C6H8CoO4 [C2/c] by r²SCAN+rVV10 -> upper limit of the phonon spectrum 3107 1/cm, first moment of the normalized phonon density of states 1092 1/cm, Debye temp. (from avg. phonon frequency) 2094 K, width of the largest phonon bandgap 1407 1/cm, phonon zero-point energy EZP 203.0 meV per atom, specific heat cv at 298 K 0.938 J/(g K)
rubidium manganese chloride (RbMn2Cl5) [Cmcm] by r²SCAN+U+rVV10 -> upper limit of the phonon spectrum 288 1/cm, maximum longitudinal phonon frequency at the Gamma point 288 1/cm, first moment of the normalized phonon density of states 145 1/cm, Debye temp. (from avg. phonon frequency) 278 K, width of the largest phonon bandgap 0 1/cm, phonon zero-point energy EZP 26.9 meV per atom
intermetallic ScNbNi2Sn2 [R3m] by r²SCAN -> upper limit of the phonon spectrum 281 1/cm, maximum longitudinal phonon frequency at the Gamma point 280 1/cm, first moment of the normalized phonon density of states 186 1/cm, Debye temp. (from avg. phonon frequency) 357 K, width of the largest phonon bandgap 0 1/cm, phonon zero-point energy EZP 34.6 meV per atom
CoSb2-type IrN2 by r²SCAN -> upper limit of the phonon spectrum 904 1/cm, first moment of the normalized phonon density of states 529 1/cm, Debye temp. (from avg. phonon frequency) 1015 K, width of the largest phonon bandgap 191 1/cm, phonon zero-point energy EZP 98.4 meV per atom, specific heat cv at 298 K 0.203 J/(g K)
mercury selenide (HgSe) [P63/m] by r²SCAN+rVV10 (remark: may be too low, without LO-TO splitting) -> upper limit of the phonon spectrum 205 1/cm
manganese gallium aluminum sulfide (MnGa2AlS6) [C2/c] by r²SCAN (remark: may be too low, without LO-TO splitting) -> upper limit of the phonon spectrum 417 1/cm
MnFeTi(PO4)3 [R3c] by r²SCAN+U -> upper limit of the phonon spectrum 1254 1/cm, maximum longitudinal phonon frequency at the Gamma point 1254 1/cm, first moment of the normalized phonon density of states 487 1/cm, Debye temp. (from avg. phonon frequency) 933 K, width of the largest phonon bandgap 235 1/cm, phonon zero-point energy EZP 90.5 meV per atom
yttrium gallium chromium oxide (Y3Ga3Cr2O12) [Ia-3d] by r²SCAN+U -> upper limit of the phonon spectrum 748 1/cm, first moment of the normalized phonon density of states 376 1/cm, Debye temp. (from avg. phonon frequency) 722 K, width of the largest phonon bandgap 0 1/cm, phonon zero-point energy EZP 70.0 meV per atom, specific heat cv at 298 K 0.484 J/(g K)